Calculated properties

Formula & Space group & Functional & Remark & ΔE_mix vs. Pm3̄m Y₃AlC and Pm3̄m Ti₃AlC [meV/atom] \\
\hline
AlTi₂YC & #123 & r2SCAN & doubtful: the cell and its end members may not have kept one structure & 156.3 \\
AlTiY₂C & #123 & PET-OMAD-S (machine-learned potential) & doubtful: the cell and its end members may not have kept one structure & 77.81 \\